Calculated properties

RuCo3Li3O8 [R-3m] / PBE+U / unit-cell parameter a: 5.767 Å / cell length c: 14.41 Å
Mo2W3HfN6 [P-3m1], external pressure of 16 GPa / DFT-LDA / average volume per atom: 10 Å3/atom
MnCr3Si4 [R3], -1.6% (0001) biaxial strain / LAK (remark: doubtful) / maximum site-projected spin moment: 2.070 Bohr magnetons
PbGe2C [P3m1] / vdW-DF / density of electronic states g(E) within roughly 0.2 eV on either side of the Fermi level: 0.484 states/eV per atom / mean carrier speed at the Fermi energy: 5.044 10⁵ m/s
Na2MnP2O7 [Imma] / r2SCAN meta-GGA / total magnetic moment per atom: 0.0 μB per atom
Nb4Zr2C3N3 [P3m1], same cell size and shape as Ta2Nb4C3N3 / DFT-LDA / density of electronic states g(E) within roughly 0.4 eV on either side of the Fermi level: 0.293 states/eV per atom
WHf3Ge3Si5 [P2], same cell size and shape as Ti3WGe3Si5 / r2SCAN meta-GGA / density of electronic states g(E) within roughly 0.4 eV on either side of the Fermi level: 0.224 states/eV per atom
ordered Ta0.5Nb0.5WS4 [Cmmm], shear strain of +4.5% between the [001] and [100] directions / DFT-LDA / average nearest-neighbor distance ⟨d_NN⟩: 2.358 Å / shortest bond length from W to its first coordination sphere: 2.292 Å / first-shell W bond distance (max.): 2.439 Å
Zn3GeO4 [R3m], +1.5% (0001) biaxial strain / HSE03 / theoretical minimum direct band gap: 1.701 eV
LiCu2Ni [P4/mmm] / r2SCAN meta-GGA / average volume per atom: 11 Å3/atom
SrPd2As2 [I4/mmm], at 4 GPa / DFT-LDA / lowest ω_opt(Γ) (< 0 if imaginary): 43.85 cm⁻¹
ordered Ba3Si0.5Ge0.5O5 [I-42m] / DFT (PBEsol) (remark: doubtful) / direction-averaged hole mass m_h (harmonic mean): 1.136 mₑ
SrBrI, two-dimensional (2D) nanosheet / HSEsol (remark: doubtful) / ionisation energy: 7.8 eV
Co2B [I4/mcm] / DFT (PBE) / total magnetic moment per atom: 0.6 μB per atom [measured: saturation moment per atom = 0.507 μB (Al2Cu type, bulk magnetic measurements)]
ordered Hf0.25Zr0.5Ti0.25O2 [I-42m] / rev-vdW-DF2 / direction-averaged hole mass m_h (harmonic mean): 1.602 mₑ
ordered WTiSe3.5Te0.5 [P3m1] / DFT (PBE) (remark: doubtful: it includes the strain energy of another functional's geometry) / formation energy from the elements: -0.7 eV/atom
SnSc2PbO6 [P4/mmm] / DFT (PBE) / lowest ω_opt(Γ) (< 0 if imaginary): -206.3 cm⁻¹
Zr3N2O3 [Cmc2_1] / DFT (PBEsol) / theoretical band-gap energy: 2.8 eV
Fe [Fm-3m] / DFT (PBEsol) (remark: doubtful) / bulk modulus B: 319 GPa [measured: Fe (bcc, Im-3m): bulk modulus = 160 GPa]
Sr3Cr2Ge2 [Pbcm] / DFT (PBE) / total magnetic moment per atom: 1.2 μB per atom
HgY [Pm-3m], -2% (001) biaxial strain / PET-OMat-S (machine-learned potential) / E_strain: 4.634 meV/atom / mean in-plane stress (negative in compression): -1.356 GPa
VZrN2 [R-3m] / PET-OMAD-S (machine-learned potential) / C44: 181.8 GPa / Poisson's ratio (Hill): 0.292 / polycrystalline longitudinal sound velocity: 7.966 km s⁻¹ / speed of sound (shear waves, polycrystal): 4.321 km s⁻¹ / Debye temperature from elastic constants: 664.6 K
YScN2 [C2/m] / DFT (PBE) / lowest ω_opt(Γ) (< 0 if imaginary): 91.64 cm⁻¹
ReMo2S6 [P3m1] / r²SCAN+rVV10 / density of electronic states g(E) within roughly 0.2 eV on either side of the Fermi level: 0.264 states/eV per atom / degree of spin polarisation around E_F: 68.29 % / maximum site-projected spin moment: 0.809 Bohr magnetons